Simulation summary

Crystal  Symmetry  System  Functional  Remark  ε(0)  measured
beta-beryllium oxide  -  -2% (001) biaxial strain  PBE  -  6.9  unstrained BeO (P63mc): static permittivity 6.6 (microwave)
zinc-blende CdS  F-43m  +1% uniaxial strain along [001]  PBEsol  doubtful  10.0  unstrained CdS (hexagonal, P63mc): static permittivity 9.1 (298 K)
GaAlPAs  Pmm2  +0.5% biaxial strain in the (001) plane  PBEsol  -  12.7  -
cubic cesium hexafluoroaluminate  -  +0.5% [110] uniaxial strain  PBEsol  -  12.3  -
rhombohedral Li2CdZnP2  R3m  -1% (0001) biaxial strain  PBEsol  doubtful  16.5  -
anti-K2NiF4-type Ca4P2O  -  -  PBE  -  32.0  -
Si2N2O  Cmc21  -1.2% uniaxial strain along [010]  PBE  -  6.2  Si2N2O (Cmc21): static permittivity 6.1 (ceramic, sintered with lithium oxide additive)
trigonal TiSiC2  P3m1  -  PBE  -  19.4  -